GGA-PBE gives lead at the vanadium position in Zr3VN4 (P4/mmm, No. 123) (substituted fraction x = 1/4) (remark: doubtful) a net spin moment of the cell of 1.627 μB.
LDA gives a neutral rubidium vacancy in CsRbSnCl6 (F-43m, No. 216) (cell size N_atoms = 36) (remark: doubtful) a net spin moment of the cell of 0.003 μB and a largest spin moment on one atom of 0.000 μB.
r²SCAN+D4 predicts that P substituting for O in HCdOCl (P63mc) (1 in 8) has a net spin moment of the cell of 1 μB and a largest spin moment on one atom of 0.065 μB.
HSE03 predicts that phosphorus at the selenium position (next to 3 Ga) in ordered In0.75Ga0.25Te0.5Se0.5 (P3m1, No. 156) (substituted fraction x = 1/8) (remark: doubtful) has a net spin moment of the cell of 0.500 μB and a largest spin moment on one atom of 0.094 μB.
GGA-PBE predicts that a neutral Y vacancy (site 1 of 2) in Y3Sc2InN6 (P2/m) (24-atom cell) (remark: doubtful) has a net spin moment of the cell of 0.449 μB and a largest spin moment on one atom of 0.263 μB.
GGA-PBE predicts that a neutral Ta vacancy in Al2TaNbO8 (Pnc2) (48-atom cell) has a net spin moment of the cell of 5 μB and a largest spin moment on one atom of 0.764 μB.
r²SCAN predicts that a neutral tellurium vacancy (site 2 of 4) in a sheet of Sb4AsTe4Br (cell size N_atoms = 20) (remark: doubtful) has a net spin moment of the cell of 0.176 μB and a largest spin moment on one atom of 0.049 μB.
GGA-PBEsol gives I substituting for Te in a sheet of BiSbSe2Te (25% I) (remark: doubtful: the moment doesn't fit the electron count, so bands are partly filled on this k-mesh) a net spin moment of the cell of 0.552 μB and a largest spin moment on one atom of 0.033 μB.